Compound	Symmetry	System	experiment	Functional	Remark	Result
D019 MoCo₃	-	-	-	DFT-PBE	-	net magnetic moment μ 0.23 μB/atom
ordered Ge₀.₇₅Si₀.₂₅	P6̄m2	Sb dopant on a Si site (Sb_Si), x_Sb = 25%	-	DFT-r2SCAN	-	a 3.991 Å; c-axis length 13.46 Å; mean distance between the dopant and its 4 nearest neighbours 2.697 Å; volume change per atom 5.457 %
NiCu (001) surface	C2/m	8.4-Å-thick slab	-	EAM (force field)	-	surface energy σ 2.70 J/m²
ordered Hf₀.₄Zr₀.₄Ti₀.₂N	R3m	Sn dopant on a Hf site (Sn_Hf) (site 2 of 2), substituted fraction x = 1/8	-	DFT-PBEsol	-	N(E) within ~0.4 eV of E_F 0.340 states/eV per atom
ε-Ti₂N (001) surface	P4₂/mnm	6.1-Å-thick slab	-	RPBE	-	N(E) within ~0.2 eV of E_F 0.983 states/eV per atom
WZ AlAs	-	-	-	DFT-PBEsol	-	a 4.009 Å; c-axis length 6.588 Å
m-HfO₂ (001) surface	-	13.2-Å-thick slab	bulk HfO2 (monoclinic, P21/c): band gap 6.0 eV (approximate)	HSE06@PBE	-	theoretical energy band gap 5.55 eV
vacancy-ordered double perovskite Cs2SnCl6	Fm-3m	-	band gap 3.9 eV (vacancy-ordered double perovskite)	DFT-r2SCAN	-	theoretical energy band gap 3.15 eV
Cr	-	(111) film, about 11 Å thick, with Mn for the outermost Cr	-	DFT-r2SCAN	-	N(E) within ~0.2 eV of E_F 0.734 states/eV per atom
PtNi₃ (110) surface	C2/m	8.8-Å-thick slab	-	DFT (LDA)	doubtful: it includes the strain energy of another functional's geometry	surface energy σ 3.07 J/m²
Hf3Ge2	P4/mbm	Zr substituting for Hf (4-fold site), 1 in 18	-	SCAN	-	N(E) within ~0.4 eV of E_F 0.624 states/eV per atom
CsHgBr₃	Pm3̄m	-	-	DFT-PBEsol	-	ω_max(Γ) of the simulation cell 166.8 cm^-1